Ga₂S₂Te (I4₁md), substitutional selenium on the tellurium site, substituted fraction x = 1/6
functional: SevenNet-l3i5 (machine-learned potential)
substitution energy: -0.34 eV

ZnCuHf (P31m), substitutional magnesium on the zinc site, substituted fraction x = 1/9
functional: PET-MAD-S 1.6 (machine-learned potential)
remark: doubtful: it relaxed to a cell whose proportions differ from the given one's by over 8%
substitution energy: 0.80 eV

SnIn₃Pd₁₂ (P4/mmm), substitutional gallium on the indium site (site 1 of 2), substituted fraction x = 1/6
functional: r²SCAN+D3(BJ)-ATM
substitution energy: 0.20 eV

SnAgLu (P31m), substitutional antimony on the tin site (next to 3 Ag and 6 Lu), substituted fraction x = 1/9
functional: PET-MAD-S 1.6 (machine-learned potential)
substitution energy: -0.41 eV

KNaPdSe2 (Cmc21), Al substituting for Pd, 1 in 6
functional: HSE06
remark: doubtful: it includes the strain energy of another functional's geometry
substitution energy: 0.61 eV

NaSeAsS (Cc), substitutional magnesium on the sodium site, substituted fraction x = 1/8
functional: HSE06
remark: doubtful: it includes the strain energy of another functional's geometry
substitution energy: 0.21 eV

Sb₂AsS₂ (C2/m), substitutional boron on the arsenic site, substituted fraction x = 1/6
functional: PET-MAD-S 1.6+D3(BJ) (machine-learned potential)
substitution energy: 2.00 eV

GaIr₄La₂Si₃ (C222), substitutional calcium on the lanthanum site, substituted fraction x = 1/6
functional: PBEsol
substitution energy: 0.67 eV

Fe6Co5Pt (P-3m1), Ru substituting for Fe (next to 8 Co and 6 Fe), 1 in 18
functional: PET-OMat-S (machine-learned potential)
substitution energy: 0.82 eV

reidite (ZrSiO4) (I41/a), Ru substituting for Zr, 1 in 4
functional: LDA
remark: doubtful: it includes the strain energy of another functional's geometry
substitution energy: 10.76 eV

ZrCu2Zn10 (P-1), Mg substituting for Zn (10-fold site), 1 in 20
functional: r2SCAN
substitution energy: 0.53 eV

beta-zirconium monosilicide, substitutional gold on the silicon site, substituted fraction x = 1/12
functional: PBEsol
substitution energy: 1.04 eV

2H-niobium diselenide (P6₃/mmc), substitutional tungsten on the niobium site, substituted fraction x = 1/8
functional: PBEsol
remark: doubtful: it includes the strain energy of another functional's geometry
substitution energy: 1.03 eV

CoPdO₂ delafossite, substitutional gold on the cobalt site, substituted fraction x = 1/7
functional: optB88-vdW
remark: doubtful: it includes the strain energy of another functional's geometry
substitution energy: 5.44 eV

RuMnCaSi₂ (I4̄m2), substitutional gallium on the silicon site, substituted fraction x = 1/10
functional: HSE06
remark: doubtful: it includes the strain energy of another functional's geometry
substitution energy: 0.71 eV

Pd₉Ta₂Mg (P4/mmm), substitutional molybdenum on the tantalum site, substituted fraction x = 1/8
functional: r2SCAN
substitution energy: 1.90 eV

Nb2In (I4/mmm), Ta substituting for Nb, 1 in 18
functional: r²SCAN+rVV10
substitution energy: 0.18 eV

Ni₄CoFeS₈ (I4̄m2), substitutional nitrogen on the sulfur site (next to 1 Co and 3 Ni), substituted fraction x = 1/16
functional: r²SCAN+rVV10+SOC
remark: doubtful: it includes the strain energy of another functional's geometry
substitution energy: 2.50 eV

Ga2PSb (I-42d), As substituting for P, 1 in 10
functional: r²SCAN+SOC
remark: doubtful: it includes the strain energy of another functional's geometry
substitution energy: 0.08 eV

InCuSrS₃ (Cmcm), substitutional bromine on the sulfur site (5-fold site), substituted fraction x = 1/18
functional: HSE06
remark: doubtful: it includes the strain energy of another functional's geometry
substitution energy: 0.50 eV

In2Ga6As5Sb3 (P3m1), Ge substituting for As (site 3 of 5), 1 in 15
functional: r2SCAN
remark: doubtful
substitution energy: 0.96 eV

MoY₆O₁₂ (R3̄), substitutional hafnium on the yttrium site, substituted fraction x = 1/12
functional: r²SCAN+D3(BJ)
substitution energy: -0.10 eV

Cd₃SbBr₃ (Pm), substitutional mercury on the cadmium site (site 1 of 3), substituted fraction x = 1/12
functional: PBEsol
substitution energy: 0.44 eV

NiAs-type titanium monosulfide, substitutional gold on the titanium site, substituted fraction x = 1/18
functional: rev-vdW-DF2
remark: doubtful: it includes the strain energy of another functional's geometry
substitution energy: 4.24 eV

InIr₈La₃ (Cm), substitutional ruthenium on the iridium site (site 2 of 4), substituted fraction x = 1/24
functional: BEEF-vdW
remark: doubtful: it includes the strain energy of another functional's geometry
substitution energy: 0.85 eV

Al₂Ga₂PAs₃ (Fmm2), substitutional tellurium on the arsenic site (site 1 of 2), substituted fraction x = 1/12
functional: TM
remark: doubtful: it includes the strain energy of another functional's geometry
substitution energy: 1.09 eV

ordered Hg₀.₂₅Zn₀.₇₅S (Pm), substitutional selenium on the sulfur site (site 3 of 4), substituted fraction x = 1/16
functional: r2SCAN
substitution energy: 0.23 eV

Pt₂FeTi (P4/mmm), substitutional nickel on the iron site, substituted fraction x = 1/8
functional: MACE-MPA-0 (machine-learned potential)
substitution energy: -0.35 eV

WN2 (Fd-3m), Mo substituting for W, 1 in 8
functional: r²SCAN+D3(BJ)-ATM
substitution energy: 0.61 eV

Ba5Au2Ga (Fmmm), Li substituting for Au, 1 in 8
functional: PBEsol
substitution energy: 1.63 eV

TaAt4 (C2/m), Te substituting for At (site 3 of 3), 1 in 24
functional: HSE06+D3(BJ)
remark: doubtful: it includes the strain energy of another functional's geometry
substitution energy: 1.36 eV

W₅Ta₄ (I4/mmm), substitutional niobium on the tungsten site (next to 8 W), substituted fraction x = 1/15
functional: vdW-DF3-opt2
remark: doubtful: it includes the strain energy of another functional's geometry
substitution energy: 0.06 eV